DFT results

According to optB86b-vdW, the Ge2 Si2 Ti1 W1 (110) surface (F222, orthorhombic) (8.2 Å film) has an E_vac − EF of 4.40 eV.
According to r2SCAN meta-GGA, the trigonal Te (0001) surface (10.0 Å film) has an E_vac − EF of 4.64 eV. When Te (P3121) is measured, the work function is 4.7 eV (contact potential).
At the DFT (PBE) level, a (001) slab of PdTe₂ (palladium telluride) (Pa3̄, cubic) (10.2 Å film) shows an E_vac − EF of 4.55 eV.
According to r2SCAN meta-GGA, a (100) slab of Lu-Zr-Au compound LuZrAu₄ (C2/m, monoclinic) (17.8 Å film) has an E_vac − EF of 4.84 eV.